Calculated properties

According to HSE06, PbMn3 (space group P63/mmc) has an electronic DOS in a window of about ±0.2 eV centered on the Fermi energy of 0.460 states/eV per atom, a spin polarisation in the vicinity of the Fermi level of -48.28 % and a maximum atom-resolved spin moment of 4.366 Bohr magnetons.

At the LDA level, Al2Ru5Nb2Ti (space group P4/mmm) shows an electronic DOS in a window of about ±0.2 eV centered on the Fermi energy of 0.444 states/eV per atom.

According to PBEsol, Al2Ga3Sc (space group P-3m1) (same cell size and shape as YGa3Al2) has an electronic DOS in a window of about ±0.2 eV centered on the Fermi energy of 0.235 states/eV per atom, an intraband plasma frequency ωp (E ∥ c) of 3.168 eV and a resistivity–mean free path product in the basal plane of 20.99 10⁻¹⁶ Ω m².

According to HSE12s+SOC, NiRhAl2 (space group R3m) (on the lattice of NiAgAl2) has an electronic DOS in a window of about ±0.2 eV centered on the Fermi energy of 0.410 states/eV per atom and an average band velocity magnitude at EF of 5.553 10⁵ m/s.